| compound | symmetry | case | method | result |
|---|---|---|---|---|
| fluorite-type CoSi<sub>2</sub> | - | - | r2SCAN | mean density of states in a window of roughly ±0.2 eV centred on E<sub>F</sub> 0.324 states/eV per atom; average Fermi velocity 7.866 10⁵ m/s |
| NiMn | R-3m, rhombohedral | constrained to the MoNi lattice | LDA | mean density of states in a window of roughly ±0.2 eV centred on E<sub>F</sub> 1.754 states/eV per atom; average Fermi velocity 2.278 10⁵ m/s; spin polarisation in the vicinity of the Fermi level -13.18 %; largest atomic spin magnetic moment 2.858 μB |
| VTiPb<sub>2</sub>O<sub>6</sub> | P4/mmm, tetragonal | - | LDA+U | mean density of states in a window of roughly ±0.2 eV centred on E<sub>F</sub> 0.246 states/eV per atom; spin polarisation in the vicinity of the Fermi level 100 %; largest atomic spin magnetic moment 1.111 μB |
| Pt<sub>2</sub>Si | I4/mmm, tetragonal | under biaxial strain of +1% in the (001) plane | r2SCAN | mean density of states in a window of roughly ±0.2 eV centred on E<sub>F</sub> 0.280 states/eV per atom; average Fermi velocity 9.481 10⁵ m/s; energy relative to the unstrained structure 2.869 meV/atom; ⟨σ<sub>∥</sub>⟩ (tension positive) 2.869 GPa |
| InAuPd<sub>2</sub> | Fm-3m, cubic | external pressure of 10 GPa | PBEsol | mean density of states in a window of roughly ±0.2 eV centred on E<sub>F</sub> 0.362 states/eV per atom; average Fermi velocity 9.349 10⁵ m/s |
| CSi<sub>7</sub> | R3, rhombohedral | - | PBE | mean density of states in a window of roughly ±0.2 eV centred on E<sub>F</sub> 0.126 states/eV per atom |
| cubic TiH<sub>2</sub> | - | - | LAK | mean density of states in a window of roughly ±0.2 eV centred on E<sub>F</sub> 0.557 states/eV per atom; average Fermi velocity 1.956 10⁵ m/s; ħω_p (directional average) 2.869 eV; ρ<sub>0λ</sub> averaged over transport directions 11.28 10⁻¹⁶ Ω m² |
| Sn2Si2CGe3 | R3m | at 3 GPa | PBEsol | mean density of states in a window of roughly ±0.2 eV centred on E<sub>F</sub> 0.260 states/eV per atom |
| CoRuSi<sub>2</sub> | P2<sub>1</sub>, monoclinic | under biaxial strain of -3% in the (001) plane | PBEsol | mean density of states in a window of roughly ±0.2 eV centred on E<sub>F</sub> 0.710 states/eV per atom; energy relative to the unstrained structure 23.31 meV/atom; ⟨σ<sub>∥</sub>⟩ (tension positive) -11.17 GPa |
| Cr<sub>2</sub>Nb<sub>2</sub>CN | P4mm, tetragonal | - | r2SCAN+rVV10 | mean density of states in a window of roughly ±0.2 eV centred on E<sub>F</sub> 0.389 states/eV per atom |
| AgAu<sub>4</sub> | C2/m, monoclinic | - | PBE | mean density of states in a window of roughly ±0.2 eV centred on E<sub>F</sub> 0.276 states/eV per atom |
| Ni<sub>4</sub>SiGe<sub>3</sub> | Pm, monoclinic | ε<sub>biax</sub> = +2% in the (001) plane, all other strains zero | TPSS | mean density of states in a window of roughly ±0.2 eV centred on E<sub>F</sub> 0.309 states/eV per atom |
| Al<sub>2</sub>PtRh | P4/mmm, tetragonal | - | LAK | mean density of states in a window of roughly ±0.2 eV centred on E<sub>F</sub> 0.381 states/eV per atom; average Fermi velocity 6.447 10⁵ m/s |
| half-Heusler SnCuMg | - | - | PBE | mean density of states in a window of roughly ±0.2 eV centred on E<sub>F</sub> 0.348 states/eV per atom; average Fermi velocity 9.911 10⁵ m/s |
| PtPd2NiSi2 | P-4m2 | +0.75% biaxial strain in the (100) plane | PBEsol | mean density of states in a window of roughly ±0.2 eV centred on E<sub>F</sub> 0.530 states/eV per atom; energy relative to the unstrained structure 1.241 meV/atom; ⟨σ<sub>∥</sub>⟩ (tension positive) 1.660 GPa |
| Co3PtGeSi3 | R3 | - | PBEsol | mean density of states in a window of roughly ±0.2 eV centred on E<sub>F</sub> 0.460 states/eV per atom |
| Co<sub>5</sub>Re<sub>3</sub> | Pmm2, orthorhombic | constrained to the Re<sub>3</sub>Ru<sub>5</sub> lattice | PBEsol | mean density of states in a window of roughly ±0.2 eV centred on E<sub>F</sub> 1.120 states/eV per atom; spin polarisation in the vicinity of the Fermi level -33.26 %; largest atomic spin magnetic moment 1.561 μB |
| Hf<sub>4</sub>C<sub>3</sub>N | Pm-3m, cubic | - | PBEsol | mean density of states in a window of roughly ±0.2 eV centred on E<sub>F</sub> 0.173 states/eV per atom; Voigt–Reuss–Hill shear modulus 204.8 GPa; Hill-averaged Young's modulus 488.9 GPa; elastic constant C<sub>11</sub> 579.4 GPa; elastic constant C<sub>12</sub> 108.8 GPa; elastic constant C<sub>44</sub> 186.7 GPa |
| TiWCGe | R3m, rhombohedral | constrained to the WTiCSi lattice | PBE | mean density of states in a window of roughly ±0.2 eV centred on E<sub>F</sub> 0.633 states/eV per atom; average Fermi velocity 4.392 10⁵ m/s |
| MgSr | Pm-3m, cubic | constrained to the SrCd lattice | PBE+D3(BJ) | mean density of states in a window of roughly ±0.2 eV centred on E<sub>F</sub> 0.794 states/eV per atom; average Fermi velocity 4.813 10⁵ m/s |
| CuMg<sub>2</sub>GeO<sub>4</sub> | Cm, monoclinic | -1.5% uniaxial deformation along [001] | optB88-vdW | mean density of states in a window of roughly ±0.2 eV centred on E<sub>F</sub> 0.298 states/eV per atom; energy relative to the unstrained structure 0.857 meV/atom; tension-positive uniaxial stress -1.537 GPa |
| PbSiGe2 | P-4m2 | - | PBEsol | mean density of states in a window of roughly ±0.2 eV centred on E<sub>F</sub> 0.099 states/eV per atom |
| Sc<sub>3</sub>YAs<sub>4</sub> | R-3m, rhombohedral | - | PBEsol | mean density of states in a window of roughly ±0.2 eV centred on E<sub>F</sub> 0.137 states/eV per atom |
| AlNiRu<sub>2</sub> | Fm-3m, cubic | external pressure of 6 GPa | r2SCAN | mean density of states in a window of roughly ±0.2 eV centred on E<sub>F</sub> 1.053 states/eV per atom; average Fermi velocity 2.931 10⁵ m/s |